Calculated properties

| formula | symmetry | case | theory | remark | result | experiment |
|---|---|---|---|---|---|---|
| hexagonal C1 Cs2 Ge1 S1(112̄0) surface | No. 187 | 3.6 Å film | GGA-PBEsol | - | calculated band gap 0.00 eV | - |
| Fe | Fm-3m | (001) surface, 8.5 Å film | r2SCAN meta-GGA | doubtful: it includes the strain energy of another functional's geometry | surface energy 3.78 J/m² | Fe (δ, Im-3m): mean surface energy = 2.08 J/m² (polycrystal) |
| monoclinic Cu5 Mn1(001) surface | No. 10 | 19.0 Å film | GGA-PBEsol | - | net moment 0.63 μB per atom | - |
| rhombohedral Ga3 O6 Ti1 | No. 146 | - | GGA-PBEsol | doubtful | density of states within about 0.4 eV of the Fermi level 0.327 states/eV per atom; spin polarisation near the Fermi level 88.38 % | - |